{"compound": "Ti2As", "space_group": "I4/mmm", "method": "rev-vdW-DF2", "density of states N(E) averaged over approximately EF ± 0.2 eV [states/eV per atom]": 0.733}